When interstitial Br diffusion in titanium monoaluminide (TiAl) (space group P4/mmm) (fastest diffusion direction [001], 1 bar Br2, dilute limit assumed, compound formation neglected) is calculated with RPBE + harmonic transition-state theory on rescaled r²SCAN geometries and vibrations (remark: not checked against measurements; run without spin, though r2SCAN would give the crystal moments), the log10 permeability in atoms/(m·s) at 100 °C is -57.8, the log10 permeability in atoms/(m·s) at 400 °C is -24.1 and the log10 permeability in atoms/(m·s) at 800 °C is -8.4. When an unsupported (010) nanosheet comprising 6 cationic layers of orthorhombic Pca21-ZrO2 (polar axis c, 2×1 cell, bare, 2 La for Zr and 1 O vacancy per 54 Å² cell, dopants in the middle layers) is calculated with r²SCAN on r²SCAN+rVV10 geometries (remark: not checked against measurements; the doped film is only metastable), the La solution energy with hexagonal La2O3 as reactant and monoclinic ZrO2 as product is 0.008 eV per La and the size of the change in the vacuum-level discontinuity caused by doping is 0.64 eV. We ran r2SCAN on an O atom (neighbours Zn at 1.94 Å (which has 3 O), Zn at 2.03 Å (4 O), In at 2.19 Å (6 O), In at 2.28 Å (6 O); 2.77 Å from the defect) at an O vacancy holding one H (charge -1; as H on metal; the missing O was bonded to 4 Zn; nearest metals Zn at 1.8 Å, Zn at 1.8 Å, Zn at 2.0 Å, Zn at 2.1 Å and Zn at 2.9 Å) in amorphous In-Zn-O with In:Zn = 1:2 (remark: such values missed their lab check; a learned potential made the glass; it may ionize in a larger cell; metals trap two of the electrons, and in HSE06 such forms are almost never as stable as charge +1) and found that its ¹⁷O quadrupolar coupling constant C_Q is 2.47 MHz and its quadrupolar asymmetry parameter η_Q is 0.60. When the reaction Br* + H* → HBr(g) (recombinative desorption) at an adatom and the nearest rest atom (Ge-Br and Sn-H) on otherwise clean adatom-terminated Ge(111)(2×2) (periodic surface cell, 1.66 nm²) is calculated with transition-state theory on RPBE//r²SCAN+rVV10 (remark: r2SCAN+rVV10 missed its lab check on barriers), the log k (base 10, s⁻¹), 300 °C is 5.7, the log k (base 10, s⁻¹), 400 °C is 6.8 and the log k (base 10, s⁻¹), 500 °C is 7.6.